Calculated properties

wurtzite BeS, (11-20) in-plane biaxial strain of +1.5%
functional: PBEsol
energy relative to the unstrained cell: 3.972 meV/atom
mean in-plane stress, positive in tension: 3.199 GPa

CdIn2S4 in I-4, #82
functional: PET-OMAD-S (machine-learned potential)
remark: without LO-TO splitting
highest zone-center phonon: 318 cm⁻¹
experiment: CdIn2S4 (spinel, Fd-3m): highest zone-centre phonon 366 cm⁻¹ (single crystal, Raman, A1g mode)

MgHfPd2 in Fm-3m, #225
functional: PBEsol
volume: 17 Å³ per atom

CuHg2GaTe3S in Cm, #8, (001) in-plane biaxial strain of +1.2%
functional: PBEsol
lattice constant a: 8.592 Å
lattice constant b: 8.672 Å
lattice constant c: 7.398 Å
density: 6.982 g/cm³
mean distance to the nearest neighbour: 2.480 Å
shortest distance from Te to its first shell of neighbours: 2.568 Å